First-principles data

| Compound | Symmetry | System | Theory | Remark | Result | experiment |
|---|---|---|---|---|---|---|
| Ba2GaNbO6 | P4/mmm | -1.6% uniaxial strain along [100] | MACE-MPA-0 (machine-learned potential) | - | volume per atom 13.8 Å^3/atom | - |
| V3Se4Te2 | P3m1, trigonal | no spin | GAM | - | density of states within about 0.4 eV of the Fermi energy 0.905 states/eV per atom | - |
| Al2PdRhFe2Hf2 | P-4m2, tetragonal | - | mBEEF | - | density of states within about 0.2 eV of the Fermi energy 0.311 states/eV per atom; degree of spin polarisation around E_F 90.50 %; maximum site-projected spin moment 0.935 μ_B | - |
| NiCo4Ir3 | P4mm, tetragonal | - | optPBE-vdW | - | E_form 0.05 eV per atom | - |
| ZrHfSi2O8 | Pm, monoclinic | - | DFT-PBEsol | doubtful | conduction-band effective mass 1.71 m0 | - |
| As2S3 | P21/m | on the lattice of Sb2S3 | DFT (LDA) | doubtful | conduction-band effective mass 0.18 m0 | - |
| AgCuS3 | C2, monoclinic | - | DFT-PBEsol | - | volume per atom 18.1 Å^3/atom | - |
| B19 AuTi | Pmma, orthorhombic | +1.5% uniaxial strain along [010] | DFT-PBEsol | - | net magnetization 0.29 μB/atom | - |
| NbV2Si | Ama2 | -0.5% biaxial strain in the (100) plane | r2SCAN+SOC | - | density of states within about 0.2 eV of the Fermi energy 1.167 states/eV per atom; strain energy per atom 0.423 meV/atom; average in-plane stress (tensile positive) -1.917 GPa | - |
| orthorhombic NiGe | - | -1% uniaxial strain along [001] | PET-OMAD-S (machine-learned potential) | - | strain energy per atom 0.458 meV/atom; applied uniaxial stress (σ > 0 for tension) -1.097 GPa | - |
| SnLa2Cl2 | R-3m, rhombohedral | - | rVV10 | doubtful: the gap is so narrow that the bands may be crossed or inverted | calculated E_g^dir 0.327 eV | - |
| ordered VSe1.75S0.25 | P3m1, trigonal | spins ferromagnetic | r2SCAN+D3(BJ) | - | density of states within about 0.4 eV of the Fermi energy 0.464 states/eV per atom; degree of spin polarisation around E_F 68.47 %; maximum site-projected spin moment 1.278 μ_B | - |
| CO2 | P42/mnm, tetragonal | at 1.5 GPa | rVV10 | - | conduction-band effective mass 0.74 m0 | - |
| MgHgCd2Te4 | Cm, monoclinic | - | DFT (r2SCAN) | - | E_form -0.59 eV per atom | - |
| MoRu4Al3 | Cmmm | Cmmm order with 42% unlike pairs | PET-MAD-S 1.6 (machine-learned potential) | - | polycrystalline transverse sound velocity 3.491 km/s; Debye characteristic temperature from elastic data 484.1 K | - |
| As3N5 | C2/c, monoclinic | - | DFT-PBEsol | - | directionally averaged hole effective mass (harmonic mean) 0.967 m0; modulus of rigidity (Hill average) 43.98 GPa; Hill-averaged Young's modulus 112.7 GPa; Hill-averaged Poisson ratio 0.281; aggregate compressional wave velocity V_P 6.039 km/s | - |
| Sn4C2AsSe | P-6m2, hexagonal | - | DFT (r2SCAN) | - | volume per atom 18.8 Å^3/atom | - |
| ordered SnSe0.5Te0.5 | Cm, monoclinic | +1% uniaxial strain along [100] | rev-vdW-DF2 | doubtful: the gap is so narrow that the bands may be inverted | conduction-band effective mass 0.18 m0 | - |
| Mn3Si | Pm-3n, cubic | - | HISS | doubtful | bulk modulus 74 GPa | - |
| MnAl | P4/mmm | spins 120° spiral | hybrid DFT (HSE06) | - | density of states within about 0.4 eV of the Fermi energy 0.436 states/eV per atom; maximum site-projected spin moment 3.453 μ_B | MnAl (τ, P4/mmm): ordered moment 1.94 μB (for Mn) |
| Zn2BaO3 | Immm, orthorhombic | - | DFT (r2SCAN) | - | E_form -2.06 eV per atom | - |
| MnMgF6 | Fm-3m, cubic | spins 90° spiral | HSE12 | - | calculated VBM–CBM gap 5.83 eV | - |
| AlB2-type NbB2 | - | - | rSCAN | - | density of states within about 0.2 eV of the Fermi energy 0.327 states/eV per atom; Fermi velocity averaged over the Fermi surface 8.520 10⁵ m/s | - |
| In3AgSb2Se2 | P-4m2, tetragonal | - | LAK | doubtful: it includes the strain energy of another functional's geometry | E_form -0.42 eV per atom | - |